Q: What does r²SCAN give for WMoSi2C4 in No. 156 (+1% uniaxial strain along [0001])?
A: The N(E) within ~0.2 eV of E_F is 0.385 states/eV per atom, the energy relative to the unstrained structure is 1.519 meV per atom and the tension-positive uniaxial stress is 4.197 GPa.

Q: What does r2SCAN+SOC give for Zr3Ir2NiZnAl2 in Amm2?
A: The N(E) within ~0.2 eV of E_F is 0.577 states/eV per atom.

Q: What does mBEEF give for ScLa2Al2 in Cmmm (remark: doubtful: it relaxed to a cell whose proportions differ from the given one's by over 8%)?
A: The N(E) within ~0.2 eV of E_F is 0.976 states/eV per atom.

Task: estimate the PBEsol result for MgIr2Sn2 in No. 164.
Answer: N(E) within ~0.2 eV of E_F 0.403 states/eV per atom